[GGA-PBE] OSb2Si2 (I4/mmm, #139): density of electronic states g(E) within roughly 0.2 eV on either side of the Fermi level = 0.360 states/eV per atom
[GGA-PBEsol] CoRuSi4 (R-3m, #166): density of electronic states g(E) within roughly 0.2 eV on either side of the Fermi level = 0.345 states/eV per atom
[PBE+D3] NaCl-type LaTe: density of electronic states g(E) within roughly 0.2 eV on either side of the Fermi level = 0.701 states/eV per atom, average Fermi velocity = 6.356 10⁵ m/s, Drude plasma energy ħω_p averaged over directions = 4.892 eV, direction-averaged resistivity scaling figure of merit (ρ0λ) = 13.94 10⁻¹⁶ Ω m²
[LDA (VWN)] IrNi3Ge2Si2 (Pm): density of electronic states g(E) within roughly 0.2 eV on either side of the Fermi level = 0.286 states/eV per atom
[LDA (VWN)] Bi2HgPb (P3m1, #156): density of electronic states g(E) within roughly 0.2 eV on either side of the Fermi level = 0.341 states/eV per atom
[GGA-PBEsol] MoN (I4/mmm, #139): density of electronic states g(E) within roughly 0.2 eV on either side of the Fermi level = 0.470 states/eV per atom
[GGA-PBEsol] BeTe (Fm-3m): density of electronic states g(E) within roughly 0.2 eV on either side of the Fermi level = 0.312 states/eV per atom, average Fermi velocity = 6.950 10⁵ m/s, relative energy vs. the wurtzite polymorph = 443.7 meV/atom
[r2SCAN meta-GGA] AuNi2O4Sb (P2/m, #10): density of electronic states g(E) within roughly 0.2 eV on either side of the Fermi level = 0.519 states/eV per atom
[GGA-PBEsol] LaNbS4 (I-4m2), at 3 GPa (remark: doubtful): density of electronic states g(E) within roughly 0.2 eV on either side of the Fermi level = 0.127 states/eV per atom
[GGA-PBEsol] AgP2Se6W (C2, #5): density of electronic states g(E) within roughly 0.2 eV on either side of the Fermi level = 0.532 states/eV per atom
[WC] C15 ZrMn2 (Fd-3m): density of electronic states g(E) within roughly 0.2 eV on either side of the Fermi level = 1.117 states/eV per atom, spin polarization near the Fermi level = 39.43 %, maximum spin magnetic moment on a single atom = 0.831 μ_B
[GGA-PBEsol] VFe2Al (Fm-3m), -4.5% uniaxial strain along [001], other dimensions held (remark: doubtful): density of electronic states g(E) within roughly 0.2 eV on either side of the Fermi level = 0.107 states/eV per atom
[GGA-PBEsol] Al2La (P6/mmm, #191): density of electronic states g(E) within roughly 0.2 eV on either side of the Fermi level = 0.555 states/eV per atom, average Fermi velocity = 4.579 10⁵ m/s
[WC] As2BaCuRu (I-4m2, #119): density of electronic states g(E) within roughly 0.2 eV on either side of the Fermi level = 0.715 states/eV per atom
[rev-vdW-DF2] Mo2W (C2/m, #12), +5.4% [010]/[001] shear strain: density of electronic states g(E) within roughly 0.2 eV on either side of the Fermi level = 0.577 states/eV per atom
[GGA-PBEsol] L10 FeNi (P4/mmm, #123): density of electronic states g(E) within roughly 0.2 eV on either side of the Fermi level = 0.645 states/eV per atom, average Fermi velocity = 4.546 10⁵ m/s, spin polarization near the Fermi level = -30.97 %, Voigt–Reuss–Hill shear modulus = 101.2 GPa, Young's modulus E in the Hill approximation = 260.8 GPa, C11 = 385.7 GPa
[GGA-PBE] AlMoN2 (P-3m1, #164): density of electronic states g(E) within roughly 0.2 eV on either side of the Fermi level = 0.291 states/eV per atom, average Fermi velocity = 6.335 10⁵ m/s
[DFT-LDA] SZr (P4/nmm, #129), under biaxial strain of +2% in the (100) plane: density of electronic states g(E) within roughly 0.2 eV on either side of the Fermi level = 0.590 states/eV per atom, average Fermi velocity = 5.394 10⁵ m/s, energy difference ΔE with respect to the unstrained lattice = 7.896 meV/atom, avg. in-plane stress (+ = tension) = 3.038 GPa
[PBE+D3(BJ)] hcp Ag (P63/mmc, #194): density of electronic states g(E) within roughly 0.2 eV on either side of the Fermi level = 0.289 states/eV per atom, average Fermi velocity = 12.99 10⁵ m/s
[GGA-PBE] CsLuMn2O6 (P-6m2, #187): density of electronic states g(E) within roughly 0.2 eV on either side of the Fermi level = 0.135 states/eV per atom, spin polarization near the Fermi level = 18.81 %, maximum spin magnetic moment on a single atom = 2.664 μ_B
[GGA-PBEsol] NiPdSi4Ti2 (Pm, #6), +2.25% [010]/[001] shear strain (remark: doubtful): density of electronic states g(E) within roughly 0.2 eV on either side of the Fermi level = 0.333 states/eV per atom
[GGA-PBEsol] Ag3Cu2NiSn2 (R3m, #160), under 8 GPa pressure: density of electronic states g(E) within roughly 0.2 eV on either side of the Fermi level = 0.343 states/eV per atom
[LAK] C4Nb2TaW (R3m, #160): density of electronic states g(E) within roughly 0.2 eV on either side of the Fermi level = 0.334 states/eV per atom
[GGA-PBE] WNi2 (I4/mmm): density of electronic states g(E) within roughly 0.2 eV on either side of the Fermi level = 0.646 states/eV per atom, average Fermi velocity = 1.743 10⁵ m/s